Calculated properties

When a (0 0 1)-oriented surface of Sc3Ag2Ga4 [C2/m] (7.3 Å thick film) is calculated with HISS (remark: doubtful: it includes the strain energy of another functional's geometry), the surface energy is 1.2 J/m².

We ran hybrid DFT (HSE06) on the (100) surface of CdHg2ZnS4 [I-42m] (8.6 Å film) and found that its surface energy is 0.7 J/m².

When In2Al3P5 [I-4m2] is calculated with hybrid DFT (HSE06), the computed widest gap near the Fermi level is 2.062 eV and the computed gap between filled and empty levels is 2.062 eV.

When a neutral W vacancy (next to 2 Ti and 6 W) in Ti3W5 [C2/m] (24-atom cell, W-rich) is calculated with r2SCAN+SOC, the formation energy is 3.6 eV.